Simulation summary

trigonal Ba3Ag2Zn2Sb4 in P-3m1; r2SCAN+rVV10 (remark: metallic, and in good metals electrons carry most of the heat); bulk-to-shear modulus ratio 1.89; longitudinal wave speed cL 3.55 km s⁻¹; transverse elastic wave velocity vt 1.98 km s⁻¹; vm 2.20 km s⁻¹; T_Debye 211 K; κL,min 0.43 W/(m K)
orthorhombic Cs3HgBr6 in Cmc2_1; r2SCAN+rVV10; N(EF) including spin-orbit coupling 0.04 per eV per atom